{"formula": "Al2SrS2Se2", "sg": "Cccm, No. 66", "xc": "HSE12", "calculated electronic band gap [eV]": 4.69}